Computed values

Within DFT (r2SCAN), Ce_Zn-doped Zn2SnO4 (P4122) at 6.25% site fraction, 1.5×10²¹ Ce/cm³ (periodic array of neutral dopants, site beside 4 O, at the undoped r2SCAN lattice, site symmetry 2) (remark: not checked against measurements) is found to have a mean linear lattice strain if the cell were freed of 1.054 %, a lattice strain along c if the cell were freed of 1.121 %, a lattice strain perpendicular to c if the cell were freed of 1.020 %, a linear lattice strain per dopant density of 6.83 Å³ and a theoretical change in the band gap from the dopants' lattice strain alone of -0.133 eV.
Within DFT (r2SCAN), α-Ga2O3 (R-3c) containing 1.3×10²¹ cm⁻³ substitutional Si on Ga sites (3.12% site fraction) (host at its undoped r2SCAN lattice constants, with an ordered array of neutral impurities) (remark: not checked against measurements) is found to have a mean linear lattice strain if the cell were freed of 0.044 %, a lattice strain along c if the cell were freed of 0.044 %, a lattice strain perpendicular to c if the cell were freed of 0.043 %, a linear lattice strain per dopant density of 0.34 Å³ and a theoretical change in the band gap from the dopants' lattice strain alone of -0.015 eV.
diamond (Fd-3m) with B on 3.12% of the C sites (5.5×10²¹ cm⁻³) (periodic array of neutral dopants, at the undoped r2SCAN lattice) was studied in DFT (r2SCAN), where its mean linear lattice strain if the cell were freed equals 0.322 % and its linear lattice strain per dopant density equals 0.58 Å³.
Within DFT (r2SCAN), ZnO (space group P63mc) with 1.39% Ti occupancy of the Zn sites (5.9×10²⁰ Ti atoms per cm³) (host at its undoped r2SCAN lattice constants, with an ordered array of neutral impurities) (remark: not checked against measurements) is found to have a mean linear lattice strain if the cell were freed of 0.187 %, a lattice strain along c if the cell were freed of 0.225 %, a lattice strain perpendicular to c if the cell were freed of 0.167 %, a linear lattice strain per dopant density of 3.17 Å³ and a theoretical change in the band gap from the dopants' lattice strain alone of -0.009 eV.
Within DFT (r2SCAN), Hf-doped MgZnO2 (Pmc2₁), 6.25% Hf_Mg, 1.3×10²¹ cm⁻³ (ordered-alloy model, periodic arrangement of neutral dopant atoms, cell size and shape as in the undoped r2SCAN bulk) (remark: not checked against measurements) is found to have a mean linear lattice strain if the cell were freed of 0.692 %, a lattice strain along a if the cell were freed of 0.885 %, a lattice strain along b if the cell were freed of 0.649 %, a lattice strain along c if the cell were freed of 0.543 %, a linear lattice strain per dopant density of 5.23 Å³ and a theoretical change in the band gap from the dopants' lattice strain alone of -0.060 eV.
InSb:B (F-43m, N_B = 4.5×10²⁰ cm⁻³, 3.12% of In sites) (periodically arranged neutral dopants, cell fixed to the undoped r2SCAN+rVV10 one) was studied in DFT (r2SCAN) (remark: not checked against measurements), where its mean linear lattice strain if the cell were freed equals -0.607 %, its linear lattice strain per dopant density equals -13.45 Å³ and its theoretical change in the band gap from the dopants' lattice strain alone equals 0.111 eV.
Within r2SCAN+rVV10, P3̅m1 HfS2 with Ta at 1.7×10²¹ cm⁻³ on 11.1% of Hf sites (undoped r2SCAN+rVV10 cell shape and volume, layered bulk with periodically placed neutral dopants) (remark: not checked against measurements) is found to have a mean linear lattice strain if the cell were freed of -0.505 %, a lattice strain along c if the cell were freed of 0.073 %, a lattice strain perpendicular to c if the cell were freed of -0.793 %, a linear lattice strain per dopant density of -3.05 Å³ and a theoretical change in the band gap from the dopants' lattice strain alone of -0.051 eV.
BP:C (F-43m, N_C = 6.7×10²⁰ cm⁻³, 1.56% of B sites) (host at its undoped r2SCAN lattice constants, with an ordered array of neutral impurities) was studied in DFT (r2SCAN) (remark: not checked against measurements), where its mean linear lattice strain if the cell were freed equals -0.106 %, its linear lattice strain per dopant density equals -1.59 Å³ and its theoretical change in the band gap from the dopants' lattice strain alone equals -0.004 eV.
Within DFT (r2SCAN), GaAlAs2 (P-4m2) at a substitutional Be doping level of 1.4×10²¹/cm³ (12.5% of Al positions) (ordered-alloy model, periodic arrangement of neutral dopant atoms, cell size and shape as in the undoped r2SCAN bulk) (remark: not checked against measurements) is found to have a mean linear lattice strain if the cell were freed of -0.544 %, a lattice strain along c if the cell were freed of -0.552 %, a lattice strain perpendicular to c if the cell were freed of -0.539 %, a linear lattice strain per dopant density of -3.97 Å³ and a theoretical change in the band gap from the dopants' lattice strain alone of 0.052 eV.
MgZnO2 (Pmc21) with Zr on 6.25% of the Zn sites (1.3×10²¹ cm⁻³) (ordered alloy, periodic array of neutral dopants, at the undoped r2SCAN lattice) was studied in DFT (r2SCAN) (remark: not checked against measurements), where its mean linear lattice strain if the cell were freed equals 0.696 %, its lattice strain along a if the cell were freed equals 0.197 %, its lattice strain along b if the cell were freed equals 0.205 %, its lattice strain along c if the cell were freed equals 1.686 %, its linear lattice strain per dopant density equals 5.26 Å³ and its theoretical change in the band gap from the dopants' lattice strain alone equals -0.085 eV.
Within DFT (r2SCAN), cubic BN (F-43m) with Ge on 1.56% of the N sites (1.3×10²¹ cm⁻³) (periodic array of neutral dopants, at the undoped r2SCAN lattice, site symmetry 3m) (remark: not checked against measurements; another form is close in energy, and other methods may prefer it) is found to have a mean linear lattice strain if the cell were freed of 0.611 %, a linear lattice strain per dopant density of 4.60 Å³ and a theoretical change in the band gap from the dopants' lattice strain alone of -0.024 eV.
InP (F-43m) with Sn on 6.25% of the P sites (1.2×10²¹ cm⁻³) (periodic array of neutral dopants, at the undoped r2SCAN+rVV10 lattice) was studied in DFT (r2SCAN) (remark: not checked against measurements), where its mean linear lattice strain if the cell were freed equals 0.675 %, its linear lattice strain per dopant density equals 5.51 Å³ and its theoretical change in the band gap from the dopants' lattice strain alone equals -0.118 eV.
Within DFT (r2SCAN), GaAlAs2 (P-4m2) with C on 3.12% of the As sites (6.8×10²⁰ cm⁻³) (ordered alloy, periodic array of neutral dopants, at the undoped r2SCAN lattice) (remark: not checked against measurements) is found to have a mean linear lattice strain if the cell were freed of -0.629 %, a lattice strain along c if the cell were freed of -0.610 %, a lattice strain perpendicular to c if the cell were freed of -0.638 %, a linear lattice strain per dopant density of -9.19 Å³ and a theoretical change in the band gap from the dopants' lattice strain alone of 0.060 eV.
Within r2SCAN+rVV10, 2H-MoS2 (P63/mmc) with Sn on 4.17% of the Mo sites (7.7×10²⁰ cm⁻³) (bulk layered crystal, periodic array of neutral dopants, at the undoped r2SCAN+rVV10 lattice, site symmetry mm2) (remark: not checked against measurements; another form is close in energy, and other methods may prefer it) is found to have a mean linear lattice strain if the cell were freed of 0.358 %, a lattice strain along c if the cell were freed of -0.322 %, a lattice strain perpendicular to c if the cell were freed of 0.698 %, a linear lattice strain per dopant density of 4.66 Å³ and a theoretical change in the band gap from the dopants' lattice strain alone of -0.030 eV.
Within DFT (r2SCAN), 4H-SiC (space group P6₃mc) with 1.56% of the C atoms replaced by Mg (7.6×10²⁰ cm⁻³) (periodic array of neutral dopants, site beside 4 Si (hexagonal), at the undoped r2SCAN lattice, site symmetry m) (remark: not checked against measurements; another form is close in energy, and other methods may prefer it) is found to have a mean linear lattice strain if the cell were freed of 0.386 %, a lattice strain along c if the cell were freed of 0.422 %, a lattice strain perpendicular to c if the cell were freed of 0.368 %, a linear lattice strain per dopant density of 5.11 Å³ and a theoretical change in the band gap from the dopants' lattice strain alone of -0.002 eV.
Within DFT (r2SCAN), substitutionally Se-doped InAlP2 (P-4m2, 6.25% of P sites, 1.4×10²¹ cm⁻³) (ordered-alloy model, periodic arrangement of neutral dopant atoms, cell size and shape as in the undoped r2SCAN bulk) (remark: not checked against measurements; rough, as the carriers share unlike valleys) is found to have a mean linear lattice strain if the cell were freed of 0.245 %, a lattice strain along c if the cell were freed of 0.775 %, a lattice strain perpendicular to c if the cell were freed of -0.019 %, a linear lattice strain per dopant density of 1.80 Å³ and a theoretical change in the band gap from the dopants' lattice strain alone of -0.014 eV.
β-Ga2O3 (C2/m) with Ce on 1.67% of the Ga sites (6.3×10²⁰ cm⁻³) (periodic array of neutral dopants, site beside 6 O, at the undoped r2SCAN lattice) was studied in DFT (r2SCAN) (remark: not checked against measurements), where its mean linear lattice strain if the cell were freed equals 0.392 %, its lattice strain along a if the cell were freed equals 0.435 %, its lattice strain along b if the cell were freed equals 0.500 %, its lattice strain normal to a and b if the cell were freed equals 0.241 %, its linear lattice strain per dopant density equals 6.18 Å³ and its theoretical change in the band gap from the dopants' lattice strain alone equals -0.093 eV.